## ScGa5Al2N8 (space group Cm), Si substituting for Ga (site 5 of 5), 1 in 10
LDA results
remark: doubtful: it includes the strain energy of another functional's geometry
substitutional energy: 0.4 eV

## HfPdZn4 (space group P6/mmm), Cd substituting for Zn, 1 in 24
r2SCAN+D3(BJ)+SOC results
remark: doubtful: it includes the strain energy of another functional's geometry
substitutional energy: 0.6 eV